Simulation summary

formula	case	functional	remark	¹⁷O NMR quadrupolar coupling parameter C_Q [MHz]
a-InGaZnO4 at a low density of 5.53 g/cm³	O atom (bonded to 2 In and 1 Zn at 1.94 to 2.07 Å), defect-free, quenched sample 2	r²SCAN with semicore states	such values missed their lab check; a learned potential made the glass	5.39